First-principles data

Calculations on the gas-phase ion-pair formation e⁻ + MgCp(SiMe3) → Mg(SiMe3)⁺ + Cp⁻ + e⁻ with ωB97M-V//ωB97X-D3(BJ) (remark: not checked against measurements) yield a thermochemical threshold E_th(0 K) of 7.52 eV.
With ωB97M-V//ωB97X-D3(BJ), we obtain for the gas-phase dissociative ionization e⁻ + CoCp(PMe3) → Co(PMe3) + Cp⁺ + 2 e⁻ (remark: not checked against measurements; a ground state's spin is unsure; spin-contaminated) a thermochemical threshold E_th(0 K) of 12.25 eV.
Calculations on the gas-phase ion-pair formation e⁻ + Cr(C2Me2)(CO)4 → Cr(C2Me2)(CO)3⁻ + CO⁺ + e⁻ (C2Me2: 2-butyne) with r2SCAN-D4//ωB97X-D3(BJ) (remark: not checked against measurements) yield a thermochemical threshold E_th(0 K) of 13.79 eV.
Calculations on TiCl3(OH2)⁺ formation from gas-phase TiCl4(OH2) (e⁻ + TiCl4(OH2) → TiCl3(OH2)⁺ + Cl + 2e⁻) with CCSD(T)//ωB97X-D3(BJ) (remark: not checked against measurements; some of this molecule's thresholds have a large triples correction) yield a thermochemical threshold E_th(0 K) of 10.80 eV.
With CCSD(T)//ωB97X-D3(BJ), we obtain for the gas-phase dissociative electron attachment e⁻ + SiF3(NEt2) → SiF3 + NEt2⁻ (remark: not checked against measurements) a thermochemical threshold E_th(0 K) of 3.85 eV.
Calculations on the gas-phase channel e⁻ + TeH[N(SiMe3)2] → TeH⁺ + N(SiMe3)2 + 2 e⁻ (hmds: bis(trimethylsilyl)amido) with PBE0-D3(BJ)//ωB97X-D3(BJ) (remark: not checked against measurements) yield a thermochemical threshold E_th(0 K) of 11.32 eV.
With ωB97M-V//ωB97X-D3(BJ), we obtain for the gas-phase dissociative electron attachment e⁻ + SeCl(NEt2) → SeCl + NEt2⁻ (remark: not checked against measurements) a thermochemical threshold E_th(0 K) of 1.61 eV.
With PBE0-D3(BJ)//ωB97X-D3(BJ), we obtain for the gas-phase dissociative electron attachment e⁻ + MgCp(NEt2) → MgCp⁻ + NEt2 (remark: not checked against measurements) a thermochemical threshold E_th(0 K) of 1.93 eV.